Calculated properties

With RPBE, we obtain for orthorhombic chromium oxide bromide in Pmmn (compare: mixture) an Eg (RPBE) of 0.56 eV.